Within LDA, YNbO<sub>4</sub> in Cmmm (at 5 GPa) is found to have an effective mass of electrons of 0.84 m_0.
Hf<sub>2</sub>TiO<sub>6</sub> in Immm was studied in GGA-PBE (remark: doubtful), where its effective mass of electrons equals 2.62 m_0.
Hf<sub>3</sub>TiS<sub>8</sub> in P2/m (+0.75% biaxial strain in the (001) plane) was studied in PBE+D3(BJ) (remark: doubtful), where its effective mass of electrons equals 0.62 m_0.
An isolated sheet of HfZrSe<sub>4</sub> (+3% biaxial strain in its plane) was studied in GGA-PBE (remark: doubtful), where its effective mass of electrons equals 0.36 m_0.
Within GGA-PBE, Mo2SeTe3 in Imm2 (remark: doubtful) is found to have an effective mass of electrons of 0.55 m_0.
Within GGA-PBEsol, Sr<sub>2</sub>MnO<sub>4</sub> in I4/mmm (-1% uniaxial strain along [110]) is found to have an effective mass of electrons of 0.38 m_0.
Pb<sub>2</sub>InPO<sub>6</sub> in P4/mmm was studied in LDA, where its effective mass of electrons equals 0.30 m_0.
Within LDA, cubic GaAs is found to have an effective mass of electrons of 0.02 m_0. When it is measured, the electron mass is 0.067 m_e (zinc blende, 0 K).
Mg3CdZn2O6 in P3m1 (+1% uniaxial strain along [11-20]) was studied in GGA-PBE, where its effective mass of electrons equals 0.28 m_0.
Ga<sub>3</sub>AlO<sub>6</sub> in Cm (+1.5% uniaxial strain along [001]) was studied in GGA-PBEsol, where its effective mass of electrons equals 0.27 m_0.
Cd<sub>2</sub>SSe in P3m1 (+2.25% biaxial strain in the (11-20) plane) was studied in GGA-PBE, where its effective mass of electrons equals 0.09 m_0.
Within PBE+D3(BJ), PbMg2I6 in R3m (-1.6% uniaxial strain along [0001]) is found to have an effective mass of electrons of 0.59 m_0.
Within r²SCAN, GeSc2Se2Te2 in I-4m2 (-2.4% biaxial strain in the (001) plane) is found to have an effective mass of electrons of 0.45 m_0.
Sr<sub>2</sub>MgB<sub>2</sub>O<sub>6</sub> in C2/m (-1.5% biaxial strain in the (010) plane) was studied in WC, where its effective mass of electrons equals 0.51 m_0.
Within LDA, Ba<sub>2</sub>CaTi<sub>3</sub>O<sub>9</sub> in P-3m1 is found to have an effective mass of electrons of 0.55 m_0.
Within r²SCAN, YSc<sub>4</sub>N<sub>5</sub> in R-3m is found to have an effective mass of electrons of 0.22 m_0.
Within LDA, rocksalt LiCl in Fm-3m (at 12 GPa) is found to have an effective mass of electrons of 0.37 m_0.
Within GGA-PBEsol, antifluorite Li<sub>2</sub>O is found to have an effective mass of electrons of 0.51 m_0.
Within TPSS, Hg<sub>2</sub>Mg<sub>3</sub>S<sub>4</sub>Se in R3m is found to have an effective mass of electrons of 0.12 m_0.
Within GGA-PBE, MgPb<sub>4</sub>SSe<sub>4</sub> in I4mm (+2.4% biaxial strain in the (110) plane) is found to have an effective mass of electrons of 0.34 m_0.
Within GGA-PBEsol, SiO<sub>2</sub> in C2/c is found to have an effective mass of electrons of 0.55 m_0. In experiments on SiO2 (amorphous), the electron mass is 0.5 m_e (film, tunnelling effective mass, thermally grown thin oxide, Fowler-Nordheim tunnelling).
RbAgBr<sub>2</sub> in P-3m1 was studied in GGA-PBE, where its effective mass of electrons equals 0.30 m_0.
BaPbTi<sub>2</sub>O<sub>6</sub> in I4mm was studied in GGA-PBEsol (remark: doubtful), where its effective mass of electrons equals 0.67 m_0.
Within BLYP, CaCH<sub>2</sub>S<sub>3</sub>Cl in C2/m is found to have an effective mass of electrons of 0.70 m_0.